{"compound": "Cr2Fe", "space_group": "Cmcm", "method": "PBEsol+DMFT", "largest lasting moment of a d shell in the paramagnet [μB]": 1.053, "largest instantaneous moment of a d shell [μB]": 2.021, "mass enhancement of the quasiparticles": 2.056}
{"compound": "lanthanum lutetium copper oxide LaLuCu2O5", "space_group": "Cm, no. 8", "system": "+3.6% uniaxial strain along [010], other dimensions held", "method": "PBEsol+DMFT", "largest lasting moment of a d shell in the paramagnet [μB]": 0.410, "largest instantaneous moment of a d shell [μB]": 0.914, "mass enhancement of the quasiparticles": 1.875}
{"compound": "intermetallic CoNi2Cd", "space_group": "P4/mmm, no. 123", "method": "PBEsol+DMFT", "largest lasting moment of a d shell in the paramagnet [μB]": 1.367, "largest instantaneous moment of a d shell [μB]": 1.768, "mass enhancement of the quasiparticles": 3.630}
{"compound": "cobalt silicide CoSi2", "space_group": "Pnnm, no. 58", "method": "PBEsol+DMFT", "largest lasting moment of a d shell in the paramagnet [μB]": 0.103, "largest instantaneous moment of a d shell [μB]": 1.321, "mass enhancement of the quasiparticles": 1.192}
{"compound": "calcium vanadium oxide Ca2V3O8", "space_group": "C2/m, no. 12", "system": "+0.75% biaxial strain in the (001) plane", "method": "PBEsol+DMFT", "largest lasting moment of a d shell in the paramagnet [μB]": 0.994, "largest instantaneous moment of a d shell [μB]": 1.564}
{"compound": "Fe2CoNiB4", "space_group": "Pm", "system": "Amm2 order", "method": "PBEsol+DMFT", "largest lasting moment of a d shell in the paramagnet [μB]": 0.657, "largest instantaneous moment of a d shell [μB]": 1.801, "mass enhancement of the quasiparticles": 2.173}
{"compound": "half-Heusler ErNiBi", "space_group": "F-43m", "method": "PBEsol+DMFT", "largest lasting moment of a d shell in the paramagnet [μB]": 0.000, "largest instantaneous moment of a d shell [μB]": 0.941}
{"compound": "zirconium vanadium telluride ZrV2Te4", "space_group": "C2/m, no. 12", "method": "PBEsol+DMFT", "largest lasting moment of a d shell in the paramagnet [μB]": 2.421, "largest instantaneous moment of a d shell [μB]": 2.808}
{"compound": "RuNi5", "space_group": "Amm2", "system": "+1.2% biaxial strain in the (010) plane", "method": "PBEsol+DMFT", "largest lasting moment of a d shell in the paramagnet [μB]": 0.375, "largest instantaneous moment of a d shell [μB]": 1.569, "mass enhancement of the quasiparticles": 1.970}
{"compound": "CsCl-type NiMn", "system": "+2% uniaxial strain along [001], other dimensions held", "method": "PBEsol+DMFT", "largest lasting moment of a d shell in the paramagnet [μB]": 3.571, "largest instantaneous moment of a d shell [μB]": 3.716}
{"compound": "nickel gallium sulfide NiGa2S4", "space_group": "C2/m, no. 12", "method": "PBEsol+DMFT", "largest lasting moment of a d shell in the paramagnet [μB]": 1.207, "largest instantaneous moment of a d shell [μB]": 1.401}
{"compound": "silver copper oxide AgCu2O4", "space_group": "Imma, no. 74", "system": "-1.5% biaxial strain in the (010) plane, other dimensions held", "method": "PBEsol+DMFT", "largest lasting moment of a d shell in the paramagnet [μB]": 0.267, "largest instantaneous moment of a d shell [μB]": 0.848, "mass enhancement of the quasiparticles": 1.746}
{"compound": "cobalt indium titanium oxide CoIn2TiO6", "space_group": "R3, no. 146", "method": "PBEsol+DMFT", "largest lasting moment of a d shell in the paramagnet [μB]": 2.856, "largest instantaneous moment of a d shell [μB]": 2.884}
{"compound": "BaSrTiRuO6", "space_group": "F-43m, no. 216", "system": "+4.5% uniaxial strain along [111]", "method": "PBEsol+DMFT", "largest lasting moment of a d shell in the paramagnet [μB]": 1.588, "largest instantaneous moment of a d shell [μB]": 2.011}
{"compound": "TiMnCrO6", "space_group": "P312", "system": "+1.2% shear strain between [0001] and [1-100]", "method": "PBEsol+DMFT", "remark": "not the ground state", "largest lasting moment of a d shell in the paramagnet [μB]": 2.864, "largest instantaneous moment of a d shell [μB]": 3.079}
{"compound": "CaRu2S5O", "space_group": "Cm, no. 8", "system": "+2% uniaxial strain along [100], other dimensions held", "method": "PBEsol+DMFT", "largest lasting moment of a d shell in the paramagnet [μB]": 0.220, "largest instantaneous moment of a d shell [μB]": 1.446, "mass enhancement of the quasiparticles": 1.285}
{"compound": "WMn2AlB4", "space_group": "Pmmm", "method": "PBEsol+DMFT", "largest lasting moment of a d shell in the paramagnet [μB]": 1.068, "largest instantaneous moment of a d shell [μB]": 2.141, "mass enhancement of the quasiparticles": 2.580}
{"compound": "iron cobalt silicide FeCoSi", "space_group": "P3m1, no. 156", "method": "PBEsol+DMFT", "largest lasting moment of a d shell in the paramagnet [μB]": 2.352, "largest instantaneous moment of a d shell [μB]": 2.599}
{"compound": "TiFeCoSi", "space_group": "P42/mmc", "method": "PBEsol+DMFT", "largest lasting moment of a d shell in the paramagnet [μB]": 0.238, "largest instantaneous moment of a d shell [μB]": 1.671, "mass enhancement of the quasiparticles": 1.365}
{"compound": "intermetallic MgSc2Co", "space_group": "P4/mmm, no. 123", "method": "PBEsol+DMFT", "largest lasting moment of a d shell in the paramagnet [μB]": 0.466, "largest instantaneous moment of a d shell [μB]": 1.475, "mass enhancement of the quasiparticles": 1.491}
{"compound": "manganese iron gallium nitride Mn2FeGaN", "space_group": "P4/mmm, no. 123", "method": "PBEsol+DMFT", "largest lasting moment of a d shell in the paramagnet [μB]": 2.903, "largest instantaneous moment of a d shell [μB]": 3.244}
{"compound": "intermetallic Sc3RhCo2", "space_group": "P4/mmm, no. 123", "method": "PBEsol+DMFT", "largest lasting moment of a d shell in the paramagnet [μB]": 0.223, "largest instantaneous moment of a d shell [μB]": 1.414, "mass enhancement of the quasiparticles": 1.423}
{"compound": "intermetallic RhNi6Ag", "space_group": "P4/mmm, no. 123", "system": "on the lattice of RhNi6Cu", "method": "PBEsol+DMFT", "largest lasting moment of a d shell in the paramagnet [μB]": 0.323, "largest instantaneous moment of a d shell [μB]": 1.218, "mass enhancement of the quasiparticles": 1.922}
{"compound": "beta-MnB", "system": "-0.75% biaxial strain in the (010) plane", "method": "PBEsol+DMFT", "largest lasting moment of a d shell in the paramagnet [μB]": 1.211, "largest instantaneous moment of a d shell [μB]": 2.215, "mass enhancement of the quasiparticles": 2.959}
{"compound": "copper chromium sulfide CuCrS2", "space_group": "P63/mmc, no. 194", "method": "PBEsol+DMFT", "largest lasting moment of a d shell in the paramagnet [μB]": 3.066, "largest instantaneous moment of a d shell [μB]": 3.282}
{"compound": "intermetallic ZrCo5", "space_group": "F-43m, no. 216", "method": "PBEsol+DMFT", "largest lasting moment of a d shell in the paramagnet [μB]": 1.424, "largest instantaneous moment of a d shell [μB]": 1.786}
{"compound": "AgTiSnS4", "space_group": "Imma", "method": "PBEsol+DMFT", "largest lasting moment of a d shell in the paramagnet [μB]": 0.226, "largest instantaneous moment of a d shell [μB]": 1.485, "mass enhancement of the quasiparticles": 1.186}
{"compound": "vanadium palladium nitride V3PdN", "space_group": "Pm-3m, no. 221", "method": "PBEsol+DMFT", "largest lasting moment of a d shell in the paramagnet [μB]": 0.420, "largest instantaneous moment of a d shell [μB]": 1.919, "mass enhancement of the quasiparticles": 1.565}
{"compound": "CoPd", "space_group": "R-3m", "system": "at 3 GPa", "method": "PBEsol+DMFT", "largest lasting moment of a d shell in the paramagnet [μB]": 1.844, "largest instantaneous moment of a d shell [μB]": 1.949}
{"compound": "intermetallic CoNi", "space_group": "Pm-3m, no. 221", "method": "PBEsol+DMFT", "largest lasting moment of a d shell in the paramagnet [μB]": 1.404, "largest instantaneous moment of a d shell [μB]": 1.776, "mass enhancement of the quasiparticles": 4.095}
{"compound": "chromium telluride CrTe5", "space_group": "Cmmm, no. 65", "method": "PBEsol+DMFT", "largest lasting moment of a d shell in the paramagnet [μB]": 3.906, "largest instantaneous moment of a d shell [μB]": 4.043}
{"compound": "FeAg12In3", "space_group": "P4/mmm", "method": "PBEsol+DMFT", "largest lasting moment of a d shell in the paramagnet [μB]": 2.838, "largest instantaneous moment of a d shell [μB]": 2.895}